Computed values

Task: estimate the r2SCAN result for zinc-blende aluminum nitride.
Answer: Hill shear modulus 132.2 GPa, Young's modulus (Voigt–Reuss–Hill average) 327.9 GPa, C11 307.9 GPa, C12 161.7 GPa, C44 196.5 GPa and ν_H 0.240
Measurements on AlN (P63mc) find a shear modulus of 130 GPa and a Poisson's ratio of 0.24 (ceramic). Measurements on AlN (phase not stated) find a Young's modulus of 310 GPa (ceramic, liquid-phase sintered).

Q: What does r2SCAN give for Ti incorporated on the Hf sublattice (site 2 of 2) in Hf2Zr2WC5 (R3m) (16.7% Ti)?
A: The lattice parameter a is 3.242 Å, the c is 39.77 Å, the average nearest-neighbor distance at the 6-coordinate dopant site is 2.262 Å and the per-atom volume change ΔV/V_0 is -1.095 %.

Q: What does PBEsol give for Sb incorporated on the Se sublattice in AgCd2GaSe4 (I-42m) (1 in 16) (remark: doubtful)?
A: The net magnetic moment of the simulation cell (spin only) is 0.333 μ_B and the largest atomic spin magnetic moment is 0.073 μ_B.

Task: estimate the PBEsol result for a (001) slab of V4SiSe8 (F-43m) (10.0 Å film).
Answer: net magnetization 0.29 μB/atom